First-principles data

Q: What does PBEsol on r2SCAN geometries give for interstitial Ir in H-free amorphous SiOC at 9% C (q = +1, mean over supercells) (remark: not checked against measurements; the glass is a bond-switching model)?
A: The energy barrier to migrate 10 Å from the most stable site is 3.79 eV.

Q: What does HSE06 on r2SCAN geometries give for a single interstitial Co atom in a-Hf₂Si₂O₅N₂ (q = +2, mean over supercells) (remark: not checked against measurements; a learned potential made the glass)?
A: The energy barrier to migrate 10 Å from the most stable site is 2.39 eV.

Task: estimate the r2SCAN result for an extra Mg atom in borosilicate glass with four B to 15 Si (q = +2, mean over supercells) (remark: not checked against measurements; the glass is a bond-switching model).
Answer: energy barrier to migrate 10 Å from the most stable site 1.47 eV

Task: estimate the r2SCAN result for interstitial Co in H-free amorphous SiOC at 9% C (q = 0, mean over supercells) (remark: not checked against measurements; the glass is a bond-switching model; an electronic state is unsure).
Answer: energy barrier to migrate 10 Å from the most stable site 2.13 eV

Task: estimate the PBEsol on r2SCAN geometries result for an extra Co atom in densified amorphous SiO2 (charge +1, mean over cells) (remark: not checked against measurements; the glass is a bond-switching model).
Answer: energy barrier to migrate 10 Å from the most stable site 0.68 eV

Q: What does DD-PBE0 on r2SCAN geometries give for Ge_i in Si-rich a-SiN:H with 13 at.% H (q = 0, mean over supercells) (remark: not checked against measurements; the glass is a bond-switching model)?
A: The energy barrier to migrate 10 Å from the most stable site is 3.44 eV.

Task: estimate the HSE06 on r2SCAN geometries result for an extra Rh atom in amorphous Al3O3N (charge 0, mean over cells) (remark: not checked against measurements; a learned potential made the glass).
Answer: energy barrier to migrate 10 Å from the most stable site 2.00 eV

Q: What does HSE06 on r2SCAN geometries give for an extra La atom in amorphous SiO₂ with one OH group per six Si (q = +1, mean over supercells) (remark: not checked against measurements; the glass is a bond-switching model; a saddle is unconfirmed; a lower path may be missing)?
A: The energy barrier to migrate 10 Å from the most stable site is 4.58 eV.